{"formula": "Mg₄ZnSe₅", "sg": "R3m, #160", "case": "(112̄0) slab, film 4.1 angstroms in thickness", "xc": "DFT (PBEsol)", "electron affinity [eV]": 3.42}
{"formula": "BaPdO₃", "sg": "P6₃mc, #186", "case": "(101̄0) slab, film 14.7 angstroms in thickness", "xc": "HISS", "calculated band gap [eV]": 4.10}
{"formula": "GaB4P5", "sg": "R3m", "case": "neutral Ga interstitial, 40-atom cell", "xc": "hybrid DFT (HSE06)", "remark": "doubtful: the average over energy may be far from the value at the Fermi level itself, and can even change the other way", "density of states within about 0.4 eV of the Fermi level [states/eV per atom]": 0.057}
{"formula": "Mg5SeS3Te", "sg": "Cm", "xc": "hybrid DFT (HSE06)", "volume [Å³/atom]": 19.8}
{"formula": "GaAlAsSb", "sg": "R3m, #160", "case": "Pb atom occupying a Ga lattice site (PbGa) (next to 4 As), 1/8 substitution", "xc": "hybrid DFT (HSE06)", "remark": "doubtful: it includes the strain energy of another functional's geometry", "substitution energy [eV]": 1.55}
{"formula": "delafossite CuGaO₂", "sg": "R3̄m, #166", "case": "Nb atom occupying a Ga lattice site (NbGa), 14.3% Nb-doped", "xc": "HISS", "remark": "doubtful", "net spin moment of the cell [μB]": 2}
{"formula": "Ti₂Si", "sg": "P6̄2m, #189", "xc": "GAM", "density of states within about 0.2 eV of the Fermi level [states/eV per atom]": 0.543}
{"formula": "V₂NbTa₂C₅", "sg": "I4/mmm, #139", "xc": "DFT (r2SCAN)", "density of states within about 0.2 eV of the Fermi level [states/eV per atom]": 0.461}
{"formula": "MgNiO3", "sg": "R-3", "case": "(0001) surface, 18.0 Å film", "xc": "hybrid DFT (HSE06)", "mean distance to the nearest neighbour [Å]": 1.865, "distance between the film's outermost nuclei [Å]": 15.74, "shortest distance between two atoms [Å]": 1.813}
{"formula": "Ag₂TeI₄", "sg": "I4/m, #87", "case": "(101) slab, film 11.0 angstroms in thickness", "xc": "DFT (PBEsol)", "electron affinity [eV]": 3.99}
{"formula": "LaFI2", "sg": "P63/mmc", "xc": "rev-vdW-DF2", "volume [Å³/atom]": 31.0}
{"formula": "La₃MnGa₃Ge₂", "sg": "P6̄2m, #189", "case": "(101̄0) slab, film 6.2 angstroms in thickness", "xc": "DFT (PBEsol)", "remark": "not the ground state", "surface energy [J/m2]": 1.09}
{"formula": "MgCd₃Te₄", "sg": "Pm, #6", "case": "In atom occupying a Cd lattice site (InCd) (site 3 of 3), 1/12 substitution", "xc": "mBJ", "remark": "doubtful: the moment doesn't fit the electron count, so bands are partly filled on this k-mesh", "net spin moment of the cell [μB]": 0.750, "largest spin moment on one atom [μB]": 0.213}
{"formula": "In5Ga2AlN8", "sg": "P3m1", "case": "neutral Ga vacancy (site 2 of 2), 48-atom cell", "xc": "BEEF-vdW", "net spin moment of the cell [μB]": 3, "largest spin moment on one atom [μB]": 0.505}
{"formula": "Mg₃IrZn₈", "sg": "P3m1, #156", "case": "Mn atom occupying a Mg lattice site (MnMg) (next to 4 Mg and 12 Zn), 1/9 substitution", "xc": "hybrid DFT (HSE06)", "density of states within about 0.4 eV of the Fermi level [states/eV per atom]": 0.216, "spin polarisation near the Fermi level [%]": -10.60, "net spin moment of the cell [μB]": 2.942, "largest spin moment on one atom [μB]": 4.398}
{"formula": "D024 TiPd3", "sg": "P63/mmc", "case": "Na substituting for Ti (site 2 of 2), 1 in 12", "xc": "DFT (PBEsol)", "substitution energy [eV]": 1.85}
{"formula": "La₄NiGa₃", "sg": "Pmm2, #25", "case": "neutral La-on-Ni antisite defect (LaNi), 32-atom host supercell", "xc": "DFT (r2SCAN)", "density of states within about 0.4 eV of the Fermi level [states/eV per atom]": 0.851}
{"formula": "TiTa₅W₆", "sg": "Immm, #71", "case": "(001) slab, film 20.3 angstroms in thickness", "xc": "hybrid DFT (HSE06)", "density of states within about 0.2 eV of the Fermi level [states/eV per atom]": 0.808}
{"formula": "Sb₂WO₆", "sg": "C2/m, #12", "xc": "PET-OMAD-S (machine-learned potential)", "highest zone-centre vibration of the computed cell [cm⁻¹]": 916.0}
{"formula": "TaFePt₂", "sg": "P4/mmm, #123", "case": "neutral Pt-site vacancy (VPt), 32-atom host supercell", "xc": "DFT (PBEsol)", "density of states within about 0.4 eV of the Fermi level [states/eV per atom]": 0.628, "spin polarisation near the Fermi level [%]": -52.74, "net spin moment of the cell [μB]": 7.372, "largest spin moment on one atom [μB]": 1.362}
{"formula": "La3Ni", "sg": "Pnma", "case": "(100) surface, 3.5 Å film", "xc": "DFT (r2SCAN)", "work function [eV]": 2.89}
{"formula": "stibnite Sb₂S₃", "xc": "r2SCAN+D3(BJ)", "hole mass (harmonic mean over directions) [m_e]": 0.639}
{"formula": "TiAgCuAl", "sg": "P4mm", "xc": "DFT (PBEsol)", "density of states within about 0.4 eV of the Fermi level [states/eV per atom]": 0.682}
{"formula": "VMo2B2", "sg": "P4/mbm", "case": "(101) surface, 6.9 Å film", "xc": "r2SCAN+SOC", "work function [eV]": 3.91}